Calculated properties

Np2La2O9 (P-1) by r2SCAN+U → energy above hull 0.0 meV/atom, density 7.77 g/cm³
Al5NiLa (P4/mmm) by r²SCAN → mean Bader charge (La) 0.85 e, mean Bader charge (Ni) -3.03 e, mean Bader charge (Al) 0.44 e